MoAl5 [R-3c], 0.2 at% Al above stoichiometry by r2SCAN + dilute-defect thermodynamics (remark: this method missed its lab check on diffusion in compounds; uses lower magnetic states in which it wasn't relaxed) → Q_eff ∥ c (300 °C, Al antisite-vacancy pair, formation + migration) 4.85 eV
AlCu3 [Pmmn], 0.2 at.% Cu excess, a < b by RPBE + dilute-defect thermodynamics (remark: the same calculation in r2SCAN missed its lab check on diffusion in compounds; a lower path may exist) → apparent a-axis diffusion activation energy at 300 °C, Al antisite–vacancy complex mechanism, formation plus migration 2.19 eV, effective Ea of diffusion by the divacancy mechanism at 300 °C, a direction, sum of formation and migration energies 2.72 eV
VAl3 [I4/mmm], D0_22 structure, 0.2 at.% excess Al by r2SCAN + dilute-defect thermodynamics (remark: this method missed its lab check on diffusion in compounds; uses lower magnetic states in which it wasn't relaxed) → Q_eff ∥ c (300 °C, Al antisite-vacancy pair, formation + migration) 4.83 eV, Q_eff ∥ c (300 °C, V antisite-vacancy pair, formation + migration) 6.72 eV
Re2Al [I4/mmm], 0.2 at.% excess Al by r2SCAN + dilute-defect thermodynamics (remark: this method missed its lab check on diffusion in compounds; a lower path may exist) → Q_eff ∥ c (300 °C, Al antisite-vacancy pair, formation + migration) 5.65 eV, effective activation energy for divacancy-mediated diffusion along the c axis at 300 °C (formation + migration) 10.46 eV, effective activation energy of Al interstitial diffusion along the c axis at 300 °C (formation + migration) 7.87 eV, effective activation energy of Re interstitial diffusion along the c axis at 300 °C (formation + migration) 9.59 eV
AlCu [C2/m], 0.2 at.% excess Al, monoclinic angle β = 125° by r2SCAN + dilute-defect thermodynamics (remark: this method missed its lab check on diffusion in compounds; a lower path may exist) → Q_eff ∥ c (300 °C, Al antisite-vacancy pair, formation + migration) 1.55 eV, Q_eff ∥ c (300 °C, Cu antisite-vacancy pair, formation + migration) 3.71 eV
Al3Ni2 [P-3m1], 0.2 at% Ni above stoichiometry by PBEsol + dilute-defect thermodynamics (remark: the same calculation in r2SCAN missed its lab check on diffusion in compounds; a lower path may exist) → Q_eff ∥ c (300 °C, Al antisite-vacancy pair, formation + migration) 5.08 eV, Q_eff ∥ c (300 °C, Ni antisite-vacancy pair, formation + migration) 5.40 eV, effective activation energy for divacancy-mediated diffusion along the c axis at 300 °C (formation + migration) 4.72 eV, effective activation energy of Ni interstitial diffusion along the c axis at 300 °C (formation + migration) 4.97 eV
Al3Pd2 [P-3m1], 0.2 at% Al above stoichiometry by RPBE + dilute-defect thermodynamics (remark: the same calculation in r2SCAN missed its lab check on diffusion in compounds; a lower path may exist) → Q_eff ⊥ c (300 °C, Al antisite-vacancy pair, formation + migration) 2.08 eV, Q_eff ⊥ c (300 °C, Pd antisite-vacancy pair, formation + migration) 5.34 eV, effective activation energy for divacancy-mediated diffusion in the basal plane at 300 °C (formation + migration) 3.34 eV